Simulation summary

gas-phase EI fragmentation MoOClBr + e⁻ → [MoOBr]⁺ + Cl + 2e⁻ by PBE0-D3(BJ)//ωB97X-D3(BJ) (remark: not checked against measurements) → reaction threshold energy from thermochemistry at 0 K 12.60 eV
cubic Li2RhAl (F-43m), DFT-r2SCAN optimised crystal structure by r²SCAN+SOC → average Fermi velocity 8.73 ×10⁵ m/s
gaseous AsI, name: arsenic monoiodide by binary-encounter-Bethe (BEB) theory on Hartree-Fock orbitals with an ωB97M-V threshold (remark: not checked against measurements) → maximum total electron-impact ionization cross section 9.68 Å², electron impact energy at maximum σ_ion 52 eV
surface reaction COOH_ads → COH_ads + O_ads on single-crystal Pt(111) by RPBE//rev-vdW-DF2 (remark: not checked against measurements) → energy of reaction with all species adsorbed separately 0.80 eV
gas-phase reaction TaCl(NH2)4 → Ta(NH2)4 + Cl by CCSD(T)//PBE0-D3(BJ) → bond dissociation enthalpy, ΔH_298 430.7 kJ/mol
gas-phase reaction SiH2(NMe2)2 + HF → SiH2F(NMe2) + HNMe2 by ωB97M(2)//PBE0-D3(BJ) (remark: not checked against measurements) → ΔH_rxn at 298 K -84.4 kJ/mol
free-standing (100) film of 3 cation layers cut from body-centred tetragonal (P42/mnm) AlN, bare slab, Miller indices for a 5.3 × 5.3 × 3.1 Å cell by r²SCAN+rVV10 (remark: not checked against measurements) → CN_eff (cation layer 1 from the surface, two-face average) 3.4, CN_eff (cation layer 2 from the surface, two-face average) 3.9
Si–N bond-breaking reaction between HF and SiF2-NH in the Si3N4 model ring SiF2NH(SiH2NH)2 under aqueous conditions, associative attack at 1 molar etchant, with 3 more water molecules included explicitly by ωB97M-V/C-PCM//B3LYP-D4 (remark: this method missed its lab check) → reactant-complex free energy at 25 °C, referenced to the free reactants 34.8 kJ/mol, ΔG at 25 °C from the separated reactants to the first transition state (Si–F bond formation with hydrogen transfer) 56.7 kJ/mol, free-energy difference at 25 °C (first intermediate, an adduct, minus separated reactants) 16.2 kJ/mol, Gibbs energy ΔG at 25 °C of transition state 2 (2 hydrogen transfers) referenced to infinitely separated reactants 43.6 kJ/mol, ΔG(IM2) relative to isolated reactants (adduct, T = 25 °C) -9.8 kJ/mol, free-energy change at 25 °C on going from the isolated reactants to the third transition state (formation of the Si-O bond) 17.9 kJ/mol